Computed values

An O atom (bonded to C and Ti, and to Hf of the surface; one of 2 alike) of intact adsorbed Ti(OiPr)4 on hydroxylated m-HfO₂(1̄11) slab with 2.3 singly coordinated and 2.3 bridge-bonded OH groups per nm² of surface (coverage 0.57 per nm²) was studied in HSE06 ΔSCF on r2SCAN+rVV10 geometries (remark: its lab check passed, but had no case like this), where its core-level O 1s binding energy (from the vacuum level of the adsorbate-free surface, calibrated to one measured line) equals 536.12 eV and its core-level O 1s binding-energy shift (relative to the substrate's own line) equals 0.92 eV.

Within PBEsol ΔSCF on r2SCAN+rVV10 geometries, a surface O atom (bonded to Si, and to Ni of the adsorbate; level with the adsorbate-free surface's top heavy atom) beside the adsorbed product of the step O-H* + NiCp2 → O-Ni(C5H5)* + CpH on α-cristobalite SiO2(101) with 4.9 single silanols per nm² (coverage 0.61 per nm²) (remark: its lab check passed, but had no case like this; the product may have lower forms) is found to have a core-level O 1s binding energy (from the vacuum level of the adsorbate-free surface, calibrated to one measured line) of 536.76 eV and a core-level O 1s binding-energy shift (relative to the substrate's own line) of -1.19 eV.

A surface O atom (bonded to H and 2 Al, and to Al of the adsorbate; donating 2 H bonds to O; 0.1 Å above the adsorbate-free surface's top heavy atom) beside the adsorbed product of the step O-AlEt2* + O3 → O-AlEt(CH2CH2-OOOH)* (earlier: AlEt3 monomer binds at O-H and loses Et as C2H6) on hydroxylated α-Al2O3(0001), with 15.3 bridging OH per nm² (coverage 0.73 per nm²) was studied in PBEsol ΔSCF on r2SCAN+rVV10 geometries (remark: its lab check passed, but had no case like this; the product may have lower forms), where its core-level O 1s binding energy (from the vacuum level of the adsorbate-free surface, calibrated to one measured line) equals 535.84 eV and its core-level O 1s binding-energy shift (relative to the substrate's own line) equals 1.50 eV.

A surface O atom (bonded to H and 2 Zn; 0.1 Å above the adsorbate-free surface's top heavy atom; one of 2 alike) beside the adsorbed product of the step O-H* + Hf(NMe2)4 → O-Hf(NMe2)3* + HNMe2 on hydroxylated (0001) slab of wurtzite ZnO (bridging OH: 5.6 nm⁻²) (coverage 0.92 per nm²) was studied in r2SCAN ΔSCF on r2SCAN+rVV10 geometries (remark: its lab check passed, but had no case like this; the slab has an unscreened polarization field; the slab's own field lowers the top's lines by roughly 0.2 eV against the substrate's; the product may have lower forms), where its core-level O 1s binding energy (from the vacuum level of the adsorbate-free surface, calibrated to one measured line) equals 534.02 eV, its core-level O 1s binding-energy shift (relative to the substrate's own line) equals 0.75 eV and its initial-state part of the O 1s shift (relative to the substrate's own line) equals -0.21 eV.

A surface O atom (bonded to 2 Zr, and to Hf of the adsorbate; 0.2 Å below the adsorbate-free surface's top heavy atom; O-Zr 2.05 to 2.13 Å, O-adsorbate Hf 2.04 Å; one of 2 alike) beside the adsorbed product of the step O-H* + O-Hf(C5H5)(NMe2)2* → (O)2Hf(C5H5)(NMe2)* + HNMe2 (earlier: HfCp(NMe2)3 binds at O-H and loses NMe2 as HNMe2) on hydroxylated m-ZrO₂(001) at a bridging OH coverage of 7.5 nm⁻² (coverage 0.93 per nm²) was studied in PBEsol ΔSCF on r2SCAN+rVV10 geometries (remark: its lab check passed, but had no case like this; the product may have lower forms), where its core-level O 1s binding energy (from the vacuum level of the adsorbate-free surface, calibrated to one measured line) equals 534.95 eV and its core-level O 1s binding-energy shift (relative to the substrate's own line) equals -0.18 eV.

A surface O atom (bonded to 2 Ti, and to Si of the adsorbate; 0.7 Å below the adsorbate-free surface's top heavy atom) beside intact adsorbed SiHCl3 on OH-terminated anatase TiO₂(001) (4.7 terminal OH nm⁻²) (coverage 0.78 per nm²) was studied in HSE06 ΔSCF on r2SCAN+rVV10 geometries (remark: its lab check passed, but had no case like this; the real surface's full reconstruction is left out), where its core-level O 1s binding energy (from the vacuum level of the adsorbate-free surface, calibrated to one measured line) equals 536.94 eV and its core-level O 1s binding-energy shift (relative to the substrate's own line) equals 1.18 eV.

A surface O atom (bonded to H and 2 La; accepting an H bond from O; 0.2 Å above the adsorbate-free surface's top heavy atom) beside the adsorbed product of the step O-Ta(NMe2)4* + H2O → O-Ta(NMe2)3(OH)* + HNMe2 (earlier: Ta(NMe2)5 binds at O-H and loses NMe2 as HNMe2) on hydroxylated h-La₂O₃(0001) with 10.0 OH nm⁻² (coverage 0.83 per nm²) was studied in HSE06 ΔSCF on r2SCAN+rVV10 geometries (remark: its lab check passed, but had no case like this; one of several forms of this termination; the surface is metastable, as it has a lower form; the product may have lower forms; a little less sure, as it converged slowly), where its core-level O 1s binding energy (from the vacuum level of the adsorbate-free surface, calibrated to one measured line) equals 534.40 eV.

An O atom (bonded to C) of intact adsorbed Co(CO)3(NO) on Ru(0001) (clean surface) (coverage 0.99 per nm²) was studied in RPBE ΔSCF on r2SCAN+rVV10 geometries (remark: its lab check passed, but had no case like this; partly dissociated, with a bond stretched by over 18%; a charge-transfer final state, so the main line may lie higher), where its core-level O 1s binding energy (from the Fermi level, calibrated to one measured line) equals 532.37 eV.